substrate-free HfO₂ film with a thickness of 8 cation layers, cut parallel to the (101) plane of the polar Pca21 crystal, polar c axis, 1 O replaced by 2 Cl apiece on each surface per 36 Å² cell, faces labeled by the as-cut polarization / r²SCAN+rVV10 (remark: not checked against measurements; the film left that phase as it relaxed, and what it became depends on the search; the k-mesh can miss a band edge) / ionization energy (IE) of the surface toward which the polarization points: 8.34 eV / ionization energy (IE) at the face with negative polarization charge: 8.34 eV / E_ea (positively polarised face): 3.97 eV / electron affinity (negative polarization face): 3.97 eV / calculated VBM–CBM gap (counting any surface states): 4.37 eV
substrate-free ZrO₂ film 8 cation layers thick, cut parallel to the (011) plane of the monoclinic P21/c crystal, biaxial strain ε = -1.5%, bare surfaces / r²SCAN+rVV10 (remark: not checked against measurements; the k-mesh can miss a band edge) / ionisation energy (mean of both faces): 7.07 eV / electron affinity averaged over both surfaces: 2.85 eV / calculated VBM–CBM gap (counting any surface states): 4.21 eV
substrate-free Hf₀.₅Zr₀.₅O₂ film 5 cation layers thick, cut parallel to the (-111) plane of the monoclinic P21/c crystal, alternating Hf/Zr layers, 4 substitution(s) of 2 F for one O per 44 Å² cell on each side / r²SCAN+rVV10 (remark: not checked against measurements; the k-mesh can miss a band edge) / ionisation energy I measured to the upper of the slab's two vacuum levels: 9.96 eV / ionisation energy on the lower-vacuum-level side: 9.91 eV / electron affinity (EA) at the higher-vacuum-level face: 5.52 eV / EA (lower-vacuum-level face): 5.47 eV / calculated VBM–CBM gap (counting any surface states): 4.44 eV